First-principles data

## NaInO2 (space group P63/mmc), on the lattice of CuInO2
r2SCAN results
average nearest-neighbor distance: 1.985 angstrom
average of the 2 shortest interatomic distances from the Na site: 1.933 angstrom